With transition-state theory on PBEsol with r²SCAN+rVV10's prefactor, we obtain for a single Pb adatom on the Rh(100) surface (remark: the same calculation in r2SCAN+rVV10 missed its lab check on barriers) a single-path hopping rate in the most favorable direction at 25 °C of 630 s⁻¹, a single-path hopping rate in the most favorable direction at 100 °C of 49000 s⁻¹, a single-path hopping rate in the most favorable direction at 250 °C of 7e+06 s⁻¹ and a single-path hopping rate in the most favorable direction at 400 °C of 1.1e+08 s⁻¹.